With HSE06, we obtain for Hf substituting for Ti (site 2 of 2) in gamma-Ti3O5 (C2/c) (1 in 12) (remark: doubtful: it includes the strain energy of another functional's geometry) a substitution energy of -0.79 eV.

Calculations on Se substituting for Cl in Cs2AgAuCl2Br4 (I4/mmm) (1 in 8) with HSE06 (remark: doubtful: it includes the strain energy of another functional's geometry) yield a substitution energy of 2.58 eV.

With SevenNet-l3i5 (machine-learned potential), we obtain for Ag substituting for Pd in Pd3AuSn2Sb6 (R-3) (1 in 6) a substitution energy of 1.27 eV.

Calculations on a Pb-on-Sn substitution (PbSn) in fluorite-type PtSn2 (Fm-3m) (substituted fraction x = 1/16) with PET-OMAD-S (machine-learned potential) yield a substitution energy of 0.51 eV.

Calculations on an In-on-Pt substitution (InPt) in Pt2B (P63/mmc) (substituted fraction x = 1/16) with r²SCAN yield a substitution energy of -0.41 eV.

Calculations on Ge substituting for In (site 1 of 3) in YSc2In3N6 (Pmm2) (1 in 6) with r2SCAN+SOC yield a substitution energy of 1.67 eV.

Calculations on a Zr-on-Nb substitution (ZrNb) (site 3 of 3) in 4H-niobium diselenide (substituted fraction x = 1/12) with HSE06+D3(BJ) (remark: doubtful: it includes the strain energy of another functional's geometry) yield a substitution energy of -0.81 eV.

With PBEsol, we obtain for Cd substituting for Al (7-fold site) in LaAl3Ge2 (P63/mmc) (1 in 18) a substitution energy of 0.38 eV.

Calculations on a Mo-on-Sr substitution (MoSr) in SrCu2O3 (Cmmm) (substituted fraction x = 1/6) with HSE06 (remark: doubtful: it includes the strain energy of another functional's geometry) yield a substitution energy of 0.17 eV.

Calculations on a N-on-C substitution (NC) in HfZrC (P3m1) (substituted fraction x = 1/9) with MACE-MPA-0 (machine-learned potential) yield a substitution energy of -1.85 eV.

Calculations on a Ni-on-Au substitution (NiAu) in PtAu2Zn (P4/mmm) (substituted fraction x = 1/16) with r²SCAN yield a substitution energy of 0.10 eV.

Calculations on a Mo-on-Nb substitution (MoNb) (site 1 of 2) in Nb3Ni5Sb5 (C2) (substituted fraction x = 1/6) with r²SCAN yield a substitution energy of 1.62 eV.

Calculations on a W-on-Mn substitution (W(Mn)) in TiVCrMn (P4mm) (substituted fraction x = 1/8) with r2SCAN+rVV10 yield a substitution energy of 0.82 eV.

Calculations on Se substituting for As in B4PAsSb2 (Pmm2) (1 in 8) with SOGGA (remark: doubtful: it includes the strain energy of another functional's geometry) yield a substitution energy of 1.02 eV.

Calculations on Sb substituting for Te (site 1 of 3) in Ga4Al4Te3Se5 (P3m1) (1 in 9) with rVV10 yield a substitution energy of 1.16 eV.

Calculations on a Fe-on-Cr substitution (FeCr) in La2Cr2C3 (C2/m) (substituted fraction x = 1/8) with PBEsol yield a substitution energy of 0.06 eV.